Computed values

crystal & space group & theory & result \\
\hline
GdLaCu$_2$Ge$_4$ & Immm & PBE+U & volume 19.7 Å³/atom \\
LuYO$_3$ & P3m1 & revPBE & electron effective mass 0.48 m_e \\